compound	symmetry	system	functional	result
CoNiAgAl3	I4/mmm	-	AM05	mean density of states in a window of roughly ±0.4 eV centred on EF 0.503 states/eV per atom; mixing energy relative to Co2AgAl3 and Ni2AgAl3 in the P4/mmm structure 14.08 meV per atom
MgMnAu2	P4/mmm	-	GGA-PBEsol	mean density of states in a window of roughly ±0.4 eV centred on EF 0.424 states/eV per atom; near-EF spin polarization -30.17 %; maximum local spin moment 3.934 μ_B
Ru5NiAl6	P4/mmm	point defect Mn_Ru (site 3 of 3), 1 in 20	GGA-PBEsol	mean density of states in a window of roughly ±0.4 eV centred on EF 0.614 states/eV per atom; near-EF spin polarization -4.04 %; total spin magnetic moment of the cell 3.123 μ_B; maximum local spin moment 2.767 μ_B
CaAu4Cd2	I4/mmm	point defect Pd_Au, 1 in 16	HSE	mean density of states in a window of roughly ±0.4 eV centred on EF 0.264 states/eV per atom
Hf2ZrCr2N5	R-3m	point defect Hf_Cr⁰, 40-atom cell	GGA-PBEsol	mean density of states in a window of roughly ±0.4 eV centred on EF 0.331 states/eV per atom; near-EF spin polarization -4.75 %; total spin magnetic moment of the cell 15.41 μ_B; maximum local spin moment 2.131 μ_B
Zr3CoSi3	C2/m	-	r²SCAN	mean density of states in a window of roughly ±0.4 eV centred on EF 0.510 states/eV per atom
WPd7Pt	Imm2	-	GGA-PBEsol	mean density of states in a window of roughly ±0.4 eV centred on EF 0.793 states/eV per atom; mixing energy relative to WPt8 and WPd8 in the I4/mmm structure -7.798 meV per atom
PdWP2	P63/mmc	Bi substituting for P, 1 in 16	optB88-vdW	mean density of states in a window of roughly ±0.4 eV centred on EF 0.338 states/eV per atom